First-principles data

Task: estimate the PBEsol result for a (110)-oriented surface of half-Heusler NiMnSb (6.2 Å thick film).
Answer: average nearest-neighbour interatomic distance 2.471 Å, film thickness (nucleus to nucleus) 4.329 Å and smallest interatomic separation 2.392 Å

Q: What does PBEsol give for a (010)-oriented surface of orthorhombic AgCuAl (Imm2, no. 44) (7.9 Å thick film)?
A: The average nearest-neighbour interatomic distance is 2.553 Å, the film thickness (nucleus to nucleus) is 6.425 Å and the smallest interatomic separation is 2.475 Å.

Task: estimate the LDA result for a (001)-oriented surface of monoclinic Ni$_{3}$Sn$_{4}$ (C2/m, no. 12) (9.9 Å thick film).
Answer: average nearest-neighbour interatomic distance 2.511 Å, film thickness (nucleus to nucleus) 8.032 Å and smallest interatomic separation 2.441 Å

Task: estimate the PBE result for a (10$\bar{1}$0)-oriented surface of trigonal VMoAs$_{2}$ (P$\bar{3}$m1, no. 164) (8.6 Å thick film).
Answer: average nearest-neighbour interatomic distance 2.453 Å, film thickness (nucleus to nucleus) 7.750 Å and smallest interatomic separation 2.380 Å

Task: estimate the PBE result for a (0001) film of Li3Bi (about 8 Å thick, with Ag for the outermost Li).
Answer: average nearest-neighbour interatomic distance 2.673 Å, vertical distance between the top and bottom atoms 6.335 Å and nearest-neighbor distance between a substituted site and the rest of the film 2.524 Å

Q: What does PBEsol give for a (10$\bar{1}$0)-oriented surface of trigonal Ta$_{2}$NbC$_{3}$ (P$\bar{3}$m1, no. 164) (8.2 Å thick film)?
A: The average nearest-neighbour interatomic distance is 2.079 Å, the film thickness (nucleus to nucleus) is 6.961 Å and the smallest interatomic separation is 1.999 Å.

Task: estimate the PBE+D3(BJ) result for a sheet of Cu2WS2Se2 (P2) (2 layers).
Answer: average nearest-neighbour interatomic distance 2.298 Å, vertical distance between the top and bottom atoms 8.195 Å and mean spacing of neighbouring layers 5.282 Å

Q: What does PBEsol give for a (110)-oriented surface of orthorhombic TiGeSi (Fdd2, no. 43) (6.4 Å thick film)?
A: The average nearest-neighbour interatomic distance is 2.557 Å, the film thickness (nucleus to nucleus) is 4.393 Å and the smallest interatomic separation is 2.499 Å.

Task: estimate the PBEsol result for the (10-11) surface of IrCo6 (R-3) (12.5 Å film).
Answer: average nearest-neighbour interatomic distance 2.404 Å, film thickness (nucleus to nucleus) 11.60 Å and smallest interatomic separation 2.339 Å

Task: estimate the PBE result for a (010)-oriented surface of orthorhombic MgZn$_{3}$O$_{4}$ (Amm2, no. 38) (7.9 Å thick film).
Answer: average nearest-neighbour interatomic distance 1.909 Å, film thickness (nucleus to nucleus) 6.956 Å and smallest interatomic separation 1.860 Å

Q: What does PBE give for the (001) surface of Ta3GeSi5 (C2) (19.9 Å film)?
A: The average nearest-neighbour interatomic distance is 2.573 Å, the film thickness (nucleus to nucleus) is 18.15 Å and the smallest interatomic separation is 2.529 Å.

Q: What does PBEsol give for a (11$\bar{2}$0)-oriented surface of hexagonal Ni$_{2}$AsBi (P$\bar{6}$m2, no. 187) (3.8 Å thick film)?
A: The average nearest-neighbour interatomic distance is 2.362 Å, the film thickness (nucleus to nucleus) is 2.858 Å and the smallest interatomic separation is 2.295 Å.